Simulation summary

Tl8Ti8W7SeO40F8 in C2, (111) surface
functional: DFT-r2SCAN
specific surface energy: 0.62 J/m^2

Cd1 Cl3 Tl1 in #62, (102)-oriented surface
functional: r2SCAN+rVV10
remark: perhaps lowered by a distortion
specific surface energy: 0.31 J/m^2

Ge1 O2 Y2 in #139, (102)-oriented surface
functional: DFT-r2SCAN
specific surface energy: 0.74 J/m^2

SiTe in R3m, (01-12) surface
functional: DFT-r2SCAN
specific surface energy: 0.24 J/m^2

Ca15 Ge16 N32 Sr1 in #82, (112)-oriented surface
functional: DFT-r2SCAN
remark: may be polar
specific surface energy: 1.84 J/m^2

Ge2 Ru2 Th1 in #139, (105)-oriented surface
functional: DFT-r2SCAN
specific surface energy: 1.52 J/m^2

Ba4CaSn11O16 in Pm, (001) surface
functional: DFT-r2SCAN
specific surface energy: 0.39 J/m^2

K1 Pt1 Sb2 in #63, (100)-oriented surface
functional: r2SCAN+rVV10
specific surface energy: 0.52 J/m^2

In3 Te2 in #166, (01-12)-oriented surface
functional: DFT-r2SCAN
specific surface energy: 0.29 J/m^2

V5B6 in Cmmm, (101) surface
functional: r2SCAN+rVV10
specific surface energy: 3.69 J/m^2

Bi1 O4 Te1 in #9, (31-2)-oriented surface
functional: DFT-r2SCAN
remark: may be polar
specific surface energy: 0.76 J/m^2

In4GeS4 in Pa-3, (111) surface
functional: DFT-r2SCAN
specific surface energy: 0.58 J/m^2

Ni1 Zn1 Zr4 in #97, (321)-oriented surface, without spin polarization
functional: DFT-r2SCAN
specific surface energy: 1.84 J/m^2

cubic KAlO2, (100)-oriented surface
functional: DFT-r2SCAN
remark: perhaps lowered by a distortion
specific surface energy: 1.11 J/m^2

NaSnN in P63mc, (10-10) surface
functional: r2SCAN+rVV10
specific surface energy: 1.02 J/m^2

Al1 N3 Zr4 in #194, (10-13)-oriented surface
functional: DFT-r2SCAN
specific surface energy: 2.08 J/m^2

La1 O1 Pb1 in #129, (201)-oriented surface
functional: DFT-r2SCAN
remark: perhaps lowered by a distortion
specific surface energy: 0.66 J/m^2

Ag2 Mg1 Si1 Te4 in #82, (121)-oriented surface
functional: r2SCAN+rVV10
remark: may be polar
specific surface energy: 0.47 J/m^2

Ga2 Li2 S3 Te1 in #5, (20-1)-oriented surface
functional: r2SCAN+rVV10
specific surface energy: 0.60 J/m^2

Sc1 Sn1 Ti1 in #139, (001)-oriented surface
functional: DFT-r2SCAN
specific surface energy: 0.82 J/m^2

Ge1 Ni9 Sr2 in #65, (021)-oriented surface
functional: DFT-r2SCAN
specific surface energy: 1.50 J/m^2

Cd2 Cs3 Hg1 Se9 Y3 in #63, (011)-oriented surface
functional: r2SCAN+rVV10
specific surface energy: 0.48 J/m^2

Pd2 Ti1 in #139, (112)-oriented surface
functional: DFT-r2SCAN
specific surface energy: 1.78 J/m^2

La1 Si1 Zn3 in #107, (103)-oriented surface
functional: DFT-r2SCAN
specific surface energy: 1.18 J/m^2